compound & case & functional & remark & initial state (IS) energy with the noninteracting neutral passivated defect and H2 gas molecule as the reference [eV] & transition-state energy relative to the isolated neutral passivated site and gas-phase H2 [eV] & final-state energy EFS measured from the neutral passivated site and gas-phase H2 at infinite separation [eV] \\
\hline
an As dangling bond (backed by two Ga and one Al) near the interface of Al2O3 on As-terminated GaAs(001) & 1.0 Å into the GaAs from interface 2, the lower As-terminated (001) face of GaAs against Al2O3, total charge 0, reaction: As-H + H′2 → As-H′ + HH′ & r2SCAN+rVV10 & one path at one site in one model; not checked against measurements & 0.21 & 1.78 & 0.04 \\
an N dangling bond (backed by three Si) near the interface of Si3N4 on Si(111) & 5.2 Å into the amorphous Si3N4 from interface 1, total charge 0, reaction: N-H + H′2 → N-H′ + HH′ & r2SCAN & one path at one site in one model; not checked against measurements & 0.61 & 2.13 & 0.61 \\